We ran LAK on CaCrO6Y2 (R-3, rhombohedral) (external pressure of 8 GPa) and found that its volume is 12.2 Å³ per atom.
When Bi2SeTe (P3m1, trigonal) (ε_biax = +2% in the (0001) plane) is calculated with PBE+D3(BJ), the volume is 31.8 Å³ per atom.